Simulation summary

Crystal, Symmetry, Theory, Elastic Debye temperature θD [K]
In2GaN3 (indium gallium nitride), "Cm, No. 8", GGA-PBE, 429.9